Calculated properties

According to HSE06, Na₄ZnAs₂ (R3̄m) (-0.8% biaxial strain in the (0001) plane) has a (0001) out-of-plane strain of 0.241 %.
At the r²SCAN level, YSn₂N₃ (P3̄m1) shows a mean atomic volume of 14.4 Å³ per atom.
According to PBEsol, BeAgVO₄ (I4̄) has a theoretical direct band gap of 1.941 eV.
According to PBEsol, KSrHgAs (F-43m) has an average electron effective mass of 0.18 m_0.
According to HSE06, VWAuPt (Pmmm) has a mean atomic volume of 15.0 Å³ per atom.
At the GFN1-xTB (tight binding) level, In₂PAs (P3m1) (-2.4% biaxial strain in the (0001) plane) (remark: without LO-TO splitting) shows a maximum zone-center phonon frequency (no LO-TO splitting) of 353 cm-1.
At the PBEsol level, CaMg₂P₂O₈ (P3̄) (remark: doubtful) shows a harmonic mean of the directional hole effective masses of 3.922 m_0.
At the WC level, magnesium indium selenide (I4̄2m) (+0.8% biaxial strain in the (110) plane) shows a lowest Γ-point phonon frequency excluding acoustic modes (imaginary reported as negative) of 62.76 cm-1.